We ran r2SCAN ΔSCF on a Ta atom (bonded to 1 O at 1.97 Å and 5 N at 2.17 to 2.25 Å; in the electrode's outer plane) in a stack of amorphous HfO2 between TaN(001) electrodes with 4.8 more O per nm² (remark: atoms' shifts narrowly missed their lab check; one small model of the interface; the stack has a lower, rebuilt form) and found that its Ta 4f binding energy relative to gas-phase TaF5 (solid referenced to the Fermi level, gas to the vacuum level) is -11.43 eV and its relative Ta 4f binding energy (mean line inside the electrode set to zero) is 0.43 eV.